Computed values

Crystal	Case	Functional	Remark	N 1s core-electron binding energy shift ΔCEBE relative to N with 2 C and Zr as bonded neighbours in Zr(NEtMe)4 vapour [eV]
dried non-crystalline SiO2 with strained, surface-exposed Si and free OH at an areal density of 1.4 nm⁻²	N atom (in C9H24N3Zr; bonded to 2 C and Zr; N-C 1.45 to 1.47 Å, N-Zr 2.12 Å) of reacted Zr(NEtMe)4 (split into C9H24N3Zr (on O and Si) and C3H8N (on Si)), at a coverage of 0.69/nm²	PBEsol ΔSCF on r2SCAN+rVV10 geometries	not checked against measurements; one small patch, and a learned potential made the glass; the surface is metastable, as it has a lower form; other products may be lower	-0.30